| Formula | System | Method | Remark | Result |
|---|---|---|---|---|
| melt-quenched amorphous Si$_{27.5}$Mg$_{8.7}$O$_{63.8}$ | - | r²SCAN+rVV10 | a learned potential made the glass | density 2.38 g/cm³ |
| melt-quenched amorphous GeSiTe (atomic ratio Ge:Si:Te = 20:22:58) | - | r²SCAN with HSE06's shift | a learned potential made the glass | refractive index at 1550 nm 3.634 |
| melt-quenched amorphous Si$_{20.8}$Y$_{15.1}$O$_{64.2}$ | - | HSE06 | a learned potential made the glass | calculated gap with tail states 5.804 eV |
| amorphous La56Al44 oxynitride with 30% N | - | r²SCAN+rVV10 | a learned potential made the glass | mean Born charge (Al) 2.51 e; mean Born charge (La) 4.00 e; mean Born charge (N) -2.86 e; mean Born charge (O) -2.46 e |
| melt-quenched amorphous Al$_{32}$B$_8$O$_{60}$ | - | r²SCAN+rVV10 | a learned potential made the glass; this method failed its lab check; its conductivities tend to be low | Allen-Feldman thermal conductivity at 300 K 1.36 W/(m K); thermal diffusivity at 300 K 0.563 mm²/s |
| a-WTaB (atomic ratio W:Ta:B = 45:23:32) | - | r2SCAN | a learned potential made the glass; this method failed its lab check | total thermal conductivity (100 K) 1.85 W/(m K); total thermal conductivity (150 K) 2.59 W/(m K); total thermal conductivity (200 K) 3.31 W/(m K); total thermal conductivity (250 K) 4.01 W/(m K); total thermal conductivity (400 K) 6.11 W/(m K); total thermal conductivity (500 K) 7.52 W/(m K) |
| melt-quenched amorphous GeSbTe (atomic ratio Ge:Sb:Te = 6:6:88) | - | r²SCAN+rVV10 | a learned potential made the glass; this method failed its lab check; its conductivities tend to be low | Allen-Feldman thermal conductivity (100 K) 0.134 W/(m K); Allen-Feldman thermal conductivity (150 K) 0.138 W/(m K); Allen-Feldman thermal conductivity (200 K) 0.140 W/(m K); Allen-Feldman thermal conductivity (250 K) 0.141 W/(m K); Allen-Feldman thermal conductivity (400 K) 0.142 W/(m K); Allen-Feldman thermal conductivity (500 K) 0.142 W/(m K) |
| melt-quenched amorphous In$_{15.3}$Sn$_{13.4}$Al$_{8.6}$O$_{62.7}$ | - | r²SCAN+rVV10 | a learned potential made the glass | harmonic heat capacity (500 K) 0.483 J/(g K); harmonic heat capacity (600 K) 0.500 J/(g K) |
| melt-quenched amorphous GeAsSe (atomic ratio Ge:As:Se = 11:23:66) | - | r²SCAN+rVV10 | a learned potential made the glass | electronic dielectric constant 7.39; static dielectric constant 11.4 |
| melt-quenched amorphous In$_{26.1}$Zn$_{10.1}$Al$_{5.9}$O$_{58}$ | - | r²SCAN+rVV10 | a learned potential made the glass | density 6.231 g/cm³; Young's modulus 108.380 GPa; mean coordination of the cations 5.210; mean bond length 2.086 Å; formation energy -1.939 eV/atom |
| melt-quenched amorphous Hf$_{30.5}$La$_{3.4}$O$_{66.1}$ | - | r²SCAN+rVV10 | a learned potential made the glass | electronic dielectric constant 4.35; static dielectric constant 20.6 |
| melt-quenched amorphous Y$_2$O$_3$ | B at an interstitial site, mean over sites | HSE06 | this method missed its lab check; a learned potential made the glass | vertical level above valence band (charge +1 to +2) 1.28 eV; vertical level below conduction band (charge +1 to +2) 3.92 eV |
| melt-quenched amorphous Ti$_{22.8}$Al$_{10.2}$Si$_{2.1}$O$_{65}$ | - | r²SCAN with HSE06's shift | a learned potential made the glass | calculated Tauc gap 4.123 eV; refractive index at 633 nm 2.168 |
| melt-quenched amorphous SiO$_2$ | B dopant on a Si site | HSE06 | this method missed its lab check; a learned potential made the glass; HSE06 spreads holes too much in silica | standard deviation over sites of the vertical level above valence band (charge 0 to -1) 0.58 eV; standard deviation over sites of the vertical level above valence band (charge -1 to 0) 0.05 eV |
| amorphous Hf62Si38 oxynitride with 50% N | - | r²SCAN+rVV10 | a learned potential made the glass; this method failed its lab check; its conductivities tend to be low | Allen-Feldman thermal conductivity (100 K) 0.314 W/(m K); Allen-Feldman thermal conductivity (150 K) 0.430 W/(m K); Allen-Feldman thermal conductivity (200 K) 0.523 W/(m K); Allen-Feldman thermal conductivity (250 K) 0.596 W/(m K); Allen-Feldman thermal conductivity (400 K) 0.725 W/(m K); Allen-Feldman thermal conductivity (500 K) 0.770 W/(m K) |
| melt-quenched amorphous BC:H (39 at.% B, 28 at.% C and 33 at.% H, density 1.824 g/cm³) | - | r2SCAN | a learned potential made the glass | static dielectric constant 9.245 |
| melt-quenched amorphous Si–Al–O–N (33.3 at.% Si, 6.8 at.% Al, 26.4 at.% O and 33.6 at.% N) | - | r2SCAN | a learned potential made the glass | static dielectric constant 7.404 |
| melt-quenched amorphous Zr$_{12.5}$La$_{9.1}$Si$_{9.1}$Hf$_{4.2}$O$_{65.2}$ | - | r²SCAN+rVV10 | a learned potential made the glass | Cahill-Pohl minimum thermal conductivity at 300 K 0.92 W/(m K); Cahill-Pohl minimum thermal conductivity at high temperature 1.0 W/(m K); longitudinal speed of sound 5.19 km/s; transverse speed of sound 2.66 km/s |
| amorphous Si76Sc19Ti5 oxide | - | r2SCAN | a learned potential made the glass | formation energy -3.031 eV/atom |
| melt-quenched amorphous BCN (atomic ratio B:C:N = 55:33:12, density 3.109 g/cm³) | - | r²SCAN+rVV10 | a learned potential made the glass; the glass is under strong stress; this method failed its lab check; its conductivities tend to be low | Allen-Feldman thermal conductivity at 300 K 2.15 W/(m K); thermal diffusivity at 300 K 0.822 mm²/s |
| melt-quenched amorphous GeSbTe (atomic ratio Ge:Sb:Te = 7:25:68) | - | r²SCAN+rVV10 | a learned potential made the glass; this method failed its lab check; its conductivities tend to be low | Allen-Feldman thermal conductivity at 300 K 0.156 W/(m K); thermal diffusivity at 300 K 0.135 mm²/s |
| amorphous Hf67Al18La15 oxide | - | r²SCAN+rVV10 | a learned potential made the glass | density 8.004 g/cm³; Young's modulus 132.894 GPa; mean coordination of the cations 6.171; mean bond length 2.140 Å; formation energy -3.668 eV/atom |
| melt-quenched amorphous Si$_{17.9}$Al$_{7.7}$Ge$_{5.5}$Zn$_{5.5}$O$_{63.6}$ | - | r2SCAN | a learned potential made the glass | static dielectric constant 4.972 |
| melt-quenched amorphous Al$_2$HfO$_5$ | H dopant on an O site, mean over sites | HSE06 | this method missed its lab check; a learned potential made the glass; only 3 of 6 sites gave a value | vertical level above valence band (charge 0 to +1) 3.33 eV; vertical level below conduction band (charge 0 to +1) 2.42 eV |